Computed values

amorphous InGaO_x (In/Ga = 2/1), In atom (bonded to 6 O; 4.00 Å from the defect) at interstitial H (charge +1; as a hydroxyl; nearest metals In at 2.6 Å, In at 2.6 Å, In at 2.8 Å, Ga at 2.8 Å and Ga at 3.0 Å)
functional: HSE06 on r2SCAN geometries
remark: such values missed their lab check, which had only other elements; a learned potential made the glass
¹¹⁵In nuclear quadrupole coupling constant (C_Q): 165 MHz

amorphous InZnO_x (In/Zn = 2/1), In atom (bonded to 6 O; 3.04 Å from the defect) at interstitial H (charge -1; as a hydroxyl; nearest metals Zn at 2.4 Å, In at 2.5 Å, Zn at 2.8 Å, Zn at 2.8 Å and Zn at 2.9 Å)
functional: HSE06 on r2SCAN geometries
remark: such values missed their lab check, which had only other elements; a learned potential made the glass; it may ionize in a larger cell; metals trap two of the electrons, and in HSE06 such forms are almost never as stable as charge +1; includes a lasting rearrangement of the glass
¹¹⁵In nuclear quadrupole coupling constant (C_Q): -232 MHz

amorphous InZnO_x (In/Zn = 5/1), In atom (bonded to 5 O; 3.67 Å from the defect) at interstitial H (charge -1; as H on metal; nearest metals Zn at 1.8 Å, In at 2.0 Å, In at 3.3 Å, In at 3.3 Å and In at 3.4 Å)
functional: r²SCAN
remark: such values missed their lab check, which had only other elements; a learned potential made the glass; usually not the lowest form at this charge
¹¹⁵In nuclear quadrupole coupling constant (C_Q): 309 MHz
EFG tensor asymmetry: 0.51

a-In–Ga–Zn–O with cation ratio In:Ga:Zn = 4:1:1, In atom (with a share of the trapped electrons; neighbours O at 2.06, 2.10, 2.15 and 2.35 Å; nearest metal In at 2.97 Å; 1.94 Å from the defect) at an O vacancy (charge 0; the missing O was bonded to 4 In; nearest metals In at 1.6 Å, In at 1.9 Å, In at 2.0 Å, In at 2.7 Å and In at 3.6 Å)
functional: LAK on r2SCAN geometries
remark: such values missed their lab check, which had only other elements; a learned potential made the glass
¹¹⁵In nuclear quadrupole coupling constant (C_Q): 119 MHz
EFG tensor asymmetry: 0.46

amorphous In-Ga oxide (In:Ga = 3:1), In atom (with a share of the trapped electrons; neighbours O at 2.13, 2.14 and 2.24 Å; nearest metal In at 2.78 Å; 1.3 Å from the defect) at an O vacancy with one H 2.3 Å away (charge -1; as H on metal; the missing O was bonded to 3 In; the metals nearest to the vacant site are In at 1.3 Å, In at 2.0 Å, In at 2.5 Å, In at 3.7 Å and In at 3.8 Å)
functional: r²SCAN
remark: such values missed their lab check, which had only other elements; a learned potential made the glass; the structure isn't a minimum in HSE06; it may ionize in a larger cell; metals trap two of the electrons, and in HSE06 such forms are almost never as stable as charge +1
¹¹⁵In nuclear quadrupole coupling constant (C_Q): 260 MHz
EFG tensor asymmetry: 0.65

a-In–Ga–Zn–O with cation ratio In:Ga:Zn = 3:2:1, In atom (bonded to 5 O; 3.42 Å from the defect) at interstitial H (charge -1; as a hydroxyl; nearest metals Ga at 2.6 Å, In at 2.7 Å, In at 2.8 Å, In at 3.0 Å and In at 3.4 Å)
functional: r²SCAN
remark: such values missed their lab check, which had only other elements; a learned potential made the glass; it may ionize in a larger cell; metals trap two of the electrons, and in HSE06 such forms are almost never as stable as charge +1
¹¹⁵In nuclear quadrupole coupling constant (C_Q): 286 MHz
EFG tensor asymmetry: 0.85